| formula | space group | method | aggregate compressional wave velocity VP [km s⁻¹] | speed of sound (shear waves, polycrystal) [km s⁻¹] | elastic-constant Debye temperature TD [K] |
|---|---|---|---|---|---|
| cubic cesium lead bromide | Pm-3m | PET-OMAD-S (machine-learned potential) | 2.510 | 1.247 | 121.3 |